Calculated properties

Crystal & Symmetry & Method & Density of states within about 0.4 eV of the Fermi level [states/eV per atom] & Spin polarisation near the Fermi level [%] & Largest spin moment on one atom [μB] \\
\hline
CrWCl4F2 & P-1 & r²SCAN & 0.414 & -26.04 & 3.353 \\